Sr4Ti5Si4O22 [C2/m, monoclinic] / r²SCANh (remark: without LO-TO splitting) / highest Γ-point phonon frequency: 1122 cm^-1
Ti3Sn2O10 [Cmm2] / DFT-r2SCAN (remark: without LO-TO splitting) / highest Γ-point phonon frequency: 790 cm^-1
LiMo2O4 [Imma] / r²SCAN+U (remark: without LO-TO splitting) / highest Γ-point phonon frequency: 587 cm^-1
K2HfF6 [P-3m1] / r²SCAN0 (remark: without LO-TO splitting) / highest Γ-point phonon frequency: 612 cm^-1
Ca3ZnTe4 [P-43m, cubic] / r²SCAN+rVV10 (remark: without LO-TO splitting) / highest Γ-point phonon frequency: 206 cm^-1
CdMnSn2O6 [R3] / DFT-r2SCAN (remark: without LO-TO splitting) / highest Γ-point phonon frequency: 614 cm^-1
Li2SnTeO6 [Pnn2, orthorhombic] / DFT-HSE06 (remark: without LO-TO splitting) / highest Γ-point phonon frequency: 798 cm^-1
SrAl2SiO3N2 [P2_12_12_1, orthorhombic] / r²SCANh (remark: without LO-TO splitting) / highest Γ-point phonon frequency: 1020 cm^-1
CdAlSbTe [Pca21] / DFT-r2SCAN (remark: without LO-TO splitting) / highest Γ-point phonon frequency: 316 cm^-1
Sr2Al2O5 [Ima2, orthorhombic] / DFT-HSE06 (remark: without LO-TO splitting) / highest Γ-point phonon frequency: 874 cm^-1
Gd3GaO6 [Cmc2_1, orthorhombic] / DFT-r2SCAN (remark: without LO-TO splitting) / highest Γ-point phonon frequency: 663 cm^-1
Ti3Sn7O20 [Cmmm] / DFT-r2SCAN (remark: without LO-TO splitting) / highest Γ-point phonon frequency: 772 cm^-1